First-principles data

DFT (PBE) predicts that MnO2 in P-3m1 has a density of 5.11 g/cm^3, a formation energy ΔE_cp relative to the most competing phases of 68 meV/atom and a cohesive energy of 4.99 eV atom⁻¹. Experiment gives MnO2 (phase not stated) a cohesive energy of 1299.1 kJ/mol (enthalpy of atomisation at 298 K). Experiment gives MnO2 (pyrolusite, P42/mnm) a density of 5.026 g/cm³ (specific gravity).
r2SCAN meta-GGA predicts that TlF₃ in Pm-3m, #221 has a density of 5.43 g/cm^3, a formation energy ΔE_cp relative to the most competing phases of 72 meV/atom and a cohesive energy of 3.11 eV atom⁻¹. In the lab, TlF3 (orthorhombic, Pnma) shows a density of 8.65 g/cm³.
r2SCAN meta-GGA gives HfPt in Pnma, #62 a density of 16.64 g/cm^3, a formation energy ΔE_cp relative to the most competing phases of 20 meV/atom, a cohesive energy of 7.22 eV atom⁻¹ and a density of states at the Fermi level of 0.60 per eV per atom.
r2SCAN meta-GGA gives NaCaBi in F-43m, #216 a density of 4.31 g/cm^3, a formation energy ΔE_cp relative to the most competing phases of 12 meV/atom and a cohesive energy of 2.64 eV atom⁻¹.
r2SCAN meta-GGA predicts that WIrB₆ in P3m1, #156 (spin-unpolarized) has a density of 10.53 g/cm^3, a cohesive energy of 6.67 eV atom⁻¹ and a density of states at the Fermi level of 0.29 per eV per atom.
r2SCAN meta-GGA predicts that Sc₆RuPtGa in Immm, #71 has a density of 5.64 g/cm^3, a cohesive energy of 4.98 eV atom⁻¹ and a density of states at the Fermi level of 1.01 per eV per atom.
DFT (PBEsol) predicts that Ba₂CrNpO₆ in Fm-3m, #225 has a density of 7.93 g/cm^3 and a density of states at the Fermi level of 0.78 per eV per atom.
r²SCAN+U gives RbFe₂Cl₆ in P-6m2, #187 a density of 2.65 g/cm^3 and a formation energy ΔE_cp relative to the most competing phases of 39 meV/atom.
r2SCAN meta-GGA predicts that KAsO₃ in I4₁32, #214 has a density of 4.41 g/cm^3, a formation energy ΔE_cp relative to the most competing phases of 142 meV/atom and a cohesive energy of 3.98 eV atom⁻¹.
r²SCAN+rVV10 gives Be3MnTe4 in I-42m a density of 5.03 g/cm^3, a formation energy ΔE_cp relative to the most competing phases of 43 meV/atom and a cohesive energy of 3.58 eV atom⁻¹.
HSEsol predicts that BaAg₂As₂ in I4/mmm, #139 has a density of 7.38 g/cm^3 and a formation energy ΔE_cp relative to the most competing phases of -5 meV/atom.
r2SCAN meta-GGA predicts that IrBe₂ in I4/mmm, #139 has a density of 11.58 g/cm^3, a formation energy ΔE_cp relative to the most competing phases of 46 meV/atom, a cohesive energy of 5.47 eV atom⁻¹ and a density of states at the Fermi level of 0.19 per eV per atom.
DFT (PBE) gives LiCaAuSn in F-43m, #216 a density of 7.19 g/cm^3, a formation energy ΔE_cp relative to the most competing phases of 17 meV/atom, a cohesive energy of 3.05 eV atom⁻¹ and a density of states at the Fermi level of 0.14 per eV per atom.
PBE+U gives LiCoMnO₄ in Imma, #74 a density of 4.55 g/cm^3.
r²SCAN+rVV10 predicts that BaBe(OH)₄ in P4bm, #100 has a density of 3.70 g/cm^3, a formation energy ΔE_cp relative to the most competing phases of 29 meV/atom and a cohesive energy of 4.59 eV atom⁻¹.
DFT (PBE) gives NbMoBC in Cmcm a density of 8.07 g/cm^3, a formation energy ΔE_cp relative to the most competing phases of -42 meV/atom, a cohesive energy of 7.44 eV atom⁻¹ and a density of states at the Fermi level of 0.31 per eV per atom.
r²SCAN+rVV10 predicts that NaAcS₂ in I4₁/amd, #141 has a density of 4.79 g/cm^3, a formation energy ΔE_cp relative to the most competing phases of -12 meV/atom and a cohesive energy of 4.89 eV atom⁻¹.
DFT (PBE) predicts that LaIr₂P₂ in I4/mmm, #139 has a density of 10.66 g/cm^3, a formation energy ΔE_cp relative to the most competing phases of 91 meV/atom, a cohesive energy of 6.12 eV atom⁻¹ and a density of states at the Fermi level of 0.55 per eV per atom.
r²SCAN+rVV10 gives KBaPb6 in P-6m2 (no spin) a density of 8.86 g/cm^3, a cohesive energy of 3.06 eV atom⁻¹ and a density of states at the Fermi level of 0.63 per eV per atom.
r²SCAN+rVV10 predicts that defect chalcopyrite HgIn₂Te₄ has a density of 6.35 g/cm^3, a formation energy ΔE_cp relative to the most competing phases of -26 meV/atom and a cohesive energy of 2.67 eV atom⁻¹. In the lab, it shows a density of 6.3 g/cm³ (defect chalcopyrite, structure assignment marked uncertain).
r²SCAN+rVV10 predicts that NaCaP in Pnma, #62 has a density of 2.31 g/cm^3 and a cohesive energy of 3.28 eV atom⁻¹.
DFT (PBE) gives Ta3CoB4 in Immm a density of 11.94 g/cm^3, a cohesive energy of 7.35 eV atom⁻¹ and a density of states at the Fermi level of 0.21 per eV per atom.
r2SCAN meta-GGA gives BiTaO₄ in C2/c, #15 a density of 9.03 g/cm^3, a formation energy ΔE_cp relative to the most competing phases of 9 meV/atom and a cohesive energy of 6.02 eV atom⁻¹. Experiment gives BiTaO4 (phase not stated) a density of 9.149 g/cm³ (from XRD lattice parameters).
DFT (PBE) predicts that Zr4VSb3 in Cmcm has a density of 7.40 g/cm^3, a cohesive energy of 5.27 eV atom⁻¹ and a density of states at the Fermi level of 0.81 per eV per atom.